formula & space group & method & remark & formation enthalpy [eV per atom] & experimental value \\
\hline
RbKAuBi & Ama2 & r2SCAN+D3(BJ)-ATM & - & -0.51 & - \\
monoclinic HfTi3N4Br4 & Pm & DFT-LDA & doubtful: it includes the strain energy of another functional's geometry & -2.02 & - \\
rhombohedral Mg2Cd2ZnTe5 & R3m & MS-PBEl & doubtful: it includes the strain energy of another functional's geometry & -0.63 & - \\
trigonal Hf2Nb4CN5 & P3m1 & r2SCAN+rVV10 & doubtful: it includes the strain energy of another functional's geometry & -1.42 & - \\
AuIn & P-1 & r²SCAN & - & -0.24 & AuIn (phase not stated): formation enthalpy = -10.8 kcal/mol (298.15 K) \\
cubic HfMnPtRh & F-43m & GGA-PBEsol & - & -0.59 & - \\
orthorhombic Ba2Mg2SeS3 & Pmm2 & r²SCAN & - & -2.03 & - \\
AlGa3N2AsSb & Pmm2 & GGA-PBEsol & - & -0.10 & - \\
tetragonal SrPt2B2C & I4/mmm & r2SCAN+rVV10 & - & -0.58 & - \\
orthorhombic ordered Mo0.5W0.5Ge2 & Cmmm & rev-vdW-DF2 & - & 0.07 & - \\
monoclinic Zr3Se4TeS & Cm & rVV10 & - & -1.29 & - \\
trigonal In2GaPAs2 & P3m1 & HSE & doubtful: it includes the strain energy of another functional's geometry & -0.37 & - \\
V4In3 & P6/mmm & GGA-PBEsol & not the ground state; doubtful & 0.42 & - \\
orthorhombic Rh2PtCu2Al3 & Cmm2 & r²SCAN & - & -0.61 & - \\
monoclinic Cd2Hg2S3Te & Pm & PET-MAD-S 1.6 (machine-learned potential) & - & -0.48 & - \\
hexagonal SnHgSeTe & P6_3mc & vdW-DF & - & -0.21 & - \\